First-principles data

Zn$_3$B$_2$O$_6$ in No. 2 by r2SCAN → electron Fröhlich parameter α$_e$ 2.09, E$_b$ (electron polaron) 127 meV, effective mass of the electron polaron 0.67 m_0, average LO phonon energy 59 meV